Computed values

an O vacancy with added F near the interface of amorphous Al2O3 on amorphous InGaZnO4, 1.6 Å into the amorphous InGaZnO4 from interface 2 by HSE06 (remark: one site in one model; includes a wider rearrangement of the stack; a lower structure may be missing; not checked against measurements) -> reaction energy of passivation with F2 as the atomic reservoir, E_F at midgap of amorphous InGaZnO4 (negative if exothermic) -2.80 eV, passivation reaction energy at the midgap Fermi level of amorphous InGaZnO4, HF consumed and 1/2 H2 formed (negative if exothermic) 0.10 eV
Se vacancy with added 2 F near the interface of amorphous HfO2 on monolayer WSe2, 1.6 Å inside the WSe2 monolayer, measured from interface 1 by HSE06+D3(BJ) (remark: one site in one model; not checked against measurements) -> passivation reaction energy (negative if exothermic) exchanging atoms with F2 molecules (Fermi level at mid-gap of monolayer WSe2) -7.77 eV, passivation reaction energy (negative if exothermic) from 2 HF, releasing H2 (Fermi level at mid-gap of monolayer WSe2) -1.96 eV